DFT results

According to PBE0, SrBa3Si8 in R32 (remark: doubtful: it includes the strain energy of another functional's geometry) has an energy of mixing from BaSi2 and SrSi2 in the P4332 structure of 1.122 meV/atom.